Calculated properties

Within GGA-PBEsol, Ta on the Sc site at the Σ3 (112)[1-10] symmetric tilt GB in L1_2 Al3Sc (boundary loaded with 0.61 solute atoms per nm²) (remark: not checked against measurements) is found to have an E_seg at the most stable site vs. the same site type in bulk Al3Sc (negative if bound) of -0.66 eV.